Computed values

We ran r2SCAN on HSE06 geometries on substitutional vanadium on the Si site in 4H-SiC (4H polytype, charge 0, spin 1/2, on the quasi-cubic site of Si, about Cs symmetry, nucleus: Si with 4 C at 1.87 to 1.89 Å, 3.09 Å from the atom with the most spin, mean of 2 alike, the higher in isotropic coupling's size of 2 such) and found that its spin density integrated over the atom's Voronoi cell is 0.008 electrons.

We ran r2SCAN on HSE06 geometries on interstitial Ti in diamond-cubic Ge in Fd-3m (at the measured lattice, charge +2, spin 1, about C3v symmetry, nucleus: Ge with 4 Ge at 2.43 to 2.52 Å and 1 Ti at 2.61 Å, 2.61 Å from the atom with the most spin) (remark: a mean over unlike nuclei or directions) and found that its spin density integrated over the atom's Voronoi cell is 0.052 electrons.

We ran DFT-HSE06 on In on P's site in zinc-blende InP in F-43m (charge -1, spin 1/2, about Cs symmetry, nucleus: In with 4 In at 2.63 to 2.79 Å, part of the defect and with the most spin) and found that its spin density integrated over the atom's Voronoi cell is 0.277 electrons, its l = 0 projected spin population in the atom's PAW sphere is 0.005 electrons, its PAW-sphere p spin population of the atom is 0.268 electrons and its N_d↑ − N_d↓ in the atom's PAW sphere is 0.012 electrons.

We ran PBEsol on HSE06 geometries on Se on O's site in monoclinic ZrO2 in P21/c (charge -1, spin 1/2, on the O site with 3 Zr at a mean 2.09 Å, about C1 symmetry, nucleus: Zr with 7 O at 2.04 to 2.34 Å and 1 Se at 3.42 Å, 4.03 Å from the atom with the most spin) and found that its spin density integrated over the atom's Voronoi cell is 0.037 electrons.

When substitutional Pd on the Hf site (Pd_Hf) in monoclinic HfO2 (charge +1, spin 1/2, about C1 symmetry, nucleus: Hf with 7 O at 2.04 to 2.32 Å, 2.32 Å from the atom with the most spin) is calculated with DFT-HSE06, the spin density integrated over the atom's Voronoi cell is -0.010 electrons, the PAW-sphere p spin population of the atom is -0.001 electrons and the N_d↑ − N_d↓ in the atom's PAW sphere is -0.009 electrons.

We ran r2SCAN on HSE06 geometries on O on P's site next to S on P's site in zinc-blende GaP in F-43m (charge +1, spin 1/2, about Cs symmetry, nucleus: P with 4 Ga at 2.36 Å, 5.98 Å from the atom with the most spin, mean of 2 alike) (remark: this charge is never the stable one) and found that its spin density integrated over the atom's Voronoi cell is 0.018 electrons.

We ran r2SCAN on HSE06 geometries on substitutional Ca on the Al site next to substitutional Zr on the Al site (Ca_Al–Zr_Al) in sapphire (Al2O3) (charge +1, spin 1/2, about C1 symmetry, nucleus: Al with 6 O at 1.85 to 1.98 Å, 1.87 Å from the atom with the most spin) and found that its spin density integrated over the atom's Voronoi cell is -0.004 electrons.

We ran PBEsol on HSE06 geometries on a substitutional S impurity next to a substitutional Zn impurity (S_Si–Zn_Si) in Si (charge +1, spin 1/2, about Cs symmetry, nucleus: Si with 3 Si at 2.33 to 2.35 Å and 1 Zn at 2.34 Å, 3.97 Å from the atom with the most spin) (remark: probably depends on the cell's size) and found that its spin density integrated over the atom's Voronoi cell is 0.009 electrons.

We ran r2SCAN on HSE06 geometries on Sc on Hf's site next to Y on Zr's site in HfZrO4 in Pc (polar orthorhombic phase, Hf and Zr in alternate (001) planes, charge -1, spin 1/2, about C1 symmetry, nucleus: Sc with 7 O at 2.11 to 2.33 Å, part of the defect, 2.12 Å from the atom with the most spin) (remark: this charge is never the stable one) and found that its spin density integrated over the atom's Voronoi cell is -0.012 electrons.

We ran r2SCAN on HSE06 geometries on substitutional La on the Zr site next to interstitial H (La_Zr–H_i) in zircon (ZrSiO4) (charge +1, spin 1/2, about C1 symmetry, nucleus: Si with 4 O at 1.60 to 1.68 Å, 1.68 Å from the atom with the most spin) (remark: this charge is never the stable one) and found that its spin density integrated over the atom's Voronoi cell is -0.008 electrons.

When substitutional Mg on the Si site next to interstitial K (Mg_Si–K_i) in low quartz (SiO2) (charge 0, spin 1/2, about C1 symmetry, nucleus: Si with 4 O at 1.60 to 1.63 Å, 1.63 Å from the atom with the most spin) is calculated with DD-PBE0 on HSE06 geometries (remark: HSE06, which gave the structure, may spread the hole too far), the spin density integrated over the atom's Voronoi cell is -0.004 electrons.

When substitutional Y on the La site (Y_La) in A-La2O3 (charge -1, spin 1/2, about Cs symmetry, nucleus: La with 7 O at 2.37 to 2.90 Å, 3.73 Å from the atom with the most spin, mean of 2 alike) is calculated with DFT-HSE06 (remark: the defect's images may have set the spin's place), the spin density integrated over the atom's Voronoi cell is 0.075 electrons, the PAW-sphere p spin population of the atom is 0.002 electrons, the N_d↑ − N_d↓ in the atom's PAW sphere is 0.033 electrons and the f-projected spin magnetization within the atom's PAW sphere is 0.009 electrons.